Simulation summary

| Compound | Space group | System | Theory | Remark | Result |
|---|---|---|---|---|---|
| non-crystalline Al2O3 layer over a non-crystalline InGaZnO4 underlayer | - | O atom (bonded to 2 Zn at 1.97 to 2.05 Å and 2 In at 2.15 to 2.30 Å; 2.7 Å from the defect's centre; 6.9 Å into the amorphous InGaZnO4 from the interface) at an O vacancy with added F (charge +1; 6.0 Å into the amorphous InGaZnO4 from the interface) in a stack | r²SCAN ΔSCF on HSE06 geometries | atoms' shifts narrowly missed their lab check; one small model of the interface; includes a wider rearrangement of the stack | O 1s chemical shift relative to the same atom in the absence of the defect 0.47 eV |
| the reaction Ru(C2H5)Cp(CO)2* + O* → Ru(cyclo[CCHCHCHCH])(C2H5)(CO)2* + OH* on Ru(10-11) | - | - | harmonic transition-state theory on r²SCAN+rVV10//rev-vdW-DF2 | the same calculation in rev-vdW-DF2 missed its lab check on barriers; a ligand is bound by another atom than usual; an adsorbate's ring lies on the surface, and has nearly left its metal | log10(k_rev/s⁻¹) at 300 °C, per site at unit coverages -4.6 |
| clean W(110) | - | ordered monolayer of the carboxylic acid C7H6O2 (R-COOH → RCOO* + ½ H2, R = phenyl), 4.04 molecules/nm², 2 per cell | rev-vdW-DF2 | not checked against measurements; a carboxylate has bent over, and binds through its carbon too; a ring has leant over, and binds through its carbons | ΔE_rxn per molecule (vs uncoated surface + gas, negative if favourable) -2.56 eV; reaction energy per unit area relative to the uncoated surface and gas-phase molecules (negative = favorable) -10.3 eV/nm² |
| second intermediate in the aqueous cleavage of the Si-O bond of Si(OH)3-OSn(OH)3 (a cluster model of a silicate of Sn) by water | - | 3 further explicit waters, in pure water, associative path; at this point: adduct | ωB97M-V/SMD//B3LYP-D4 | - | Wiberg bond order (WBO) of the silicon–oxygen bond to the leaving group 0.42; partial charge on the central Si from IAO population analysis 1.88 e; intrinsic atomic orbital (IAO) charge of the departing oxygen -0.84 e |
| an O vacancy in amorphous In-Si-Zn oxide (In:Si:Zn = 3:1:2) | - | Fermi level at the conduction band minimum, against ½O2 | r2SCAN | a learned potential made the glass; not checked against measurements | standard deviation of the defect formation energy across sites (q = +2) 0.61 eV |
| GaN | - | interstitial W atom (W(i)), charge +1, spin 1/2, about Cs symmetry, nucleus: Ga with 4 N at 1.93 to 1.95 Å, 4.96 Å from the atom with the most spin, mean of 2 alike | r²SCAN on HSE06 geometries | the isotropic part lacks core polarization; in a test radical the isotropic part was over 25% off the all-electron value | A_iso(⁶⁹Ga) 9.76 MHz; dipolar hyperfine coupling T(⁶⁹Ga) (A∥ = A_iso + 2T) 0.85 MHz |
| zinc and germanium co-doped zinc blende GaN, 4.17 at.% Zn and 4.17 at.% Ge on the cation sublattice | - | σ = 0, single SQS configuration, Ga44Zn2Ge2N48 | r2SCAN | not checked against measurements | total energy relative to the wurtzite structure 19.5 meV per formula unit |
| HfO2 layer on the (0001) surface of GaN | - | Ga atom (bonded to 4 N at 1.90 to 1.98 Å; 1.9 Å from the defect's centre; 1.6 Å into the GaN from the interface at the N face (000-1) of GaN) at an N dangling bond (backed by three Ga) (charge -1; 0.9 Å into the GaN from the interface at the N face (000-1) of GaN) in a stack | r²SCAN ΔSCF on HSE06 geometries | atoms' shifts narrowly missed their lab check; one small model of the interface | Ga 2p chemical shift relative to the same atom in the absence of the defect -0.71 eV |
| ScAl | Pm-3m | Re impurity, element-rich limits at μi = μi(pure element) or where a vacancy formation energy reaches zero, other compounds neglected | PBEsol on r²SCAN geometries | the same calculation in r2SCAN missed its lab check | activation energy for Al-vacancy-mediated diffusion at equilibrium under Sc-rich conditions, referenced to the most stable site 3.50 eV; equilibrium Ea for Al-vacancy-assisted diffusion from the ground-state site, Al-rich 4.44 eV |
| AlN | - | Tc substituting for Al (TcAl), charge -1, spin 5/2, about C3v symmetry, nucleus: Al with 4 N at 1.84 to 1.91 Å, 3.12 Å from the atom with the most spin, mean of 6 alike | PBEsol on HSE06 geometries | - | ²⁷Al CQ -4.05 MHz; Voronoi spin population of the atom 0.039 electrons |
| a-InGaO (In:Ga = 1:2) | - | O atom (bonded to 2 In and 2 Ga at 1.86 to 2.32 Å), pristine structure from quench run 5 | LAK on r²SCAN geometries | such values missed their lab check; a learned potential made the glass | ¹⁷O quadrupolar coupling constant C_Q 1.90 MHz |
| hydroxylated m-ZrO2(-111) at a bridging OH coverage of 4.5 nm⁻² | - | Cl atom (in ClP; bonded to P; accepting an H bond from O) of reacted PCl3 (split into ClP (on O) and 2 × Cl (on Zr)), θ = 0.75 nm⁻² | PBEsol ΔSCF on r²SCAN+rVV10 geometries | its lab check passed, but had no case like this; other products may be lower | Cl 2p3/2 core ionization energy (relative to the vacuum level of the surface with no adsorbate, calibrated using one experimental peak) 203.44 eV |
| ZrB2 | P6/mmm | Cr impurity, element-rich limits at μi = μi(pure element) or where a vacancy formation energy reaches zero, other compounds neglected | r2SCAN | not checked against measurements; may not be converged with the cell's size; this route is in doubt | equilibrium interstitial diffusion activation energy Q in the Zr-rich limit, measured from its lowest-energy site 7.45 eV; equilibrium interstitial diffusion activation energy Q in the B-rich limit, measured from its lowest-energy site 10.65 eV |
| α-cristobalite SiO2(101) with 4.9 F per nm² | - | ligand transfer F* + BI3 → I* + BFI2, which hands I to a top Si atom (originally bonded to 3 O and 1 F), 1.63 nm² cell | transition-state theory on RPBE//r²SCAN+rVV10 | r2SCAN+rVV10 missed its lab check on barriers | log10 of the rate per empty site in s⁻¹ for gas-phase reactant at 1 Torr crossing the barrier at 150 °C -24.0; log10 of the rate per empty site in s⁻¹ for gas-phase reactant at 1 Torr crossing the barrier at 250 °C -19.4; log10 of the rate per empty site in s⁻¹ for gas-phase reactant at 1 Torr crossing the barrier at 350 °C -16.3 |
| elementary step CH3C(CH)O* + * → CH3CCH* + O* on NiAl(100) with Al termination | - | - | optB88-vdW//rev-vdW-DF2 | not checked against measurements | reaction energy at infinite separation of the adsorbed species -0.94 eV |
| protolytic elimination of CH4 from SiHI2CH3 + HI to form SiHI3 in the gas phase | - | - | ωB97X-D3(BJ) | - | molar activation entropy from infinitely separated reactants along the singlet reaction path at 1 bar and 298 K -149.2 J/(mol K); change in zero-point energy on going from the free reactants to the singlet transition state 5.5 kJ mol⁻¹ |
| thermal ALD of Rh on Rh(211) from [RhCl(CO)2]2, then CH3OH | - | doses: 10 Pa for 2 s then 100 Pa for 10 s, with 5 s purges | a mean-field microkinetic model on rev-vdW-DF2 (worse than guessing on published processes) | this model missed its lab check; every site acts as a step edge in the model; the model has no sink for the precursor's carbon, so any that stays limits growth; by-products leave only because the model's crowding weakens their binding; unlimited, CVD-like growth from an endless supply of gas; growth may be false, as it's under a layer whose volatility is assumed | net Rh growth per cycle at 200 °C 0.73 atoms/nm²; net Rh growth per cycle at 300 °C 100 atoms/nm² |
| NH-terminated TiN(111) (1 ML of NH on the sites of the next N layer) | - | Cl atom (bonded to Zr; accepting an H bond from N; one of 4 alike) of intact adsorbed ZrCl4, θ = 1.08 nm⁻² | RPBE ΔSCF on r²SCAN+rVV10 geometries | not checked against measurements; an idealized termination | BE(Cl 2p3/2) + Φ(adsorbate-free surface) − BE(Cl 2p3/2, Cl bonded to Zr in ZrCl4 gas) -5.61 eV |
| clean (11-20) surface of the 4H polytype of SiC | - | surface Si atom (bonded to 3 C, and to Cl of the adsorbate; 0.1 Å below the adsorbate-free surface's top heavy atom) beside reacted SiMe3Cl (split into C2H6ClSi (on C and Si) and CH3 (on Si)), θ = 0.93 nm⁻² | PBEsol ΔSCF on r²SCAN+rVV10 geometries | its lab check passed, but had no case like this; other products may be lower | Si 2p3/2 core ionization energy (relative to the vacuum level of the surface with no adsorbate, calibrated using one experimental peak) 105.84 eV; Si 2p3/2 binding energy shift relative to the substrate peak 0.28 eV |
| a-In–Ga–Zn–O with cation ratio In:Ga:Zn = 1:3:6 | - | Zn atom (bonded to 4 O; 3.10 Å from the defect) at interstitial H (charge -1; as H on metal; nearest metals Zn at 1.6 Å, Zn at 1.7 Å, Zn at 2.9 Å, Zn at 3.1 Å and Zn at 3.2 Å) | r2SCAN | not checked against measurements; a learned potential made the glass; usually not the lowest form at this charge; includes a lasting rearrangement of the glass; without the cell's charged background, about 0.2 eV higher per unit of positive charge; with the core hole its sign may differ | initial-state Zn 1s core-level binding energy shift relative to the Zn average in the defect-free film 0.03 eV; Zn 1s BE shift (initial state only, same atom, defective minus pristine) 0.00 eV |
| amorphous Al2O3 with one added Au atom | - | q = +1, mean over supercells | HSE06 on r²SCAN geometries | not checked against measurements; a learned potential made the glass; a lower path may be missing | activation barrier for moving 10 Å from the ground-state site 3.16 eV |
| gas-phase reaction of MoBr4 with CH3CH2I giving the oxidative-addition product Mo(C2H5)Br4I | - | - | PBE0-D3(BJ)//ωB97X-D3(BJ) (ωB97X-V for some structures) | the same calculation in ωB97M-V missed its lab check on activation energies; spin-contaminated; backside and radical paths weren't searched | enthalpy of activation at 298 K (singlet pathway, from separated reactants) 143.0 kJ mol⁻¹ |
| WSi2 | I4/mmm | vacancy-assisted Sc migration, substitutional on the W site, paired with V_W | PBEsol on r²SCAN geometries | not checked against measurements; an upper bound; activation energies built on it missed their lab check | migration barrier within the (001) plane 6.74 eV; upper-bound activation energy for migration in three dimensions 9.82 eV; highest transition-state energy among the impurity hops, referenced to the ground-state impurity–vacancy complex 3.95 eV |
| amorphous Ga-Zn oxide (Ga:Zn = 1:1) | - | O atom (neighbours Ga at 1.81 Å (which has 4 O), Zn at 1.88 Å (4 O), Zn at 1.96 Å (4 O)), defect-free, quenched sample 5, 1 eV broadening, energy scale calibrated to ZnO's measured peak | r²SCAN with half a core hole | not checked against measurements; a learned potential made the glass | oxygen K-shell absorption cross-section σ at the spectrum's only peak 1.40 Mb |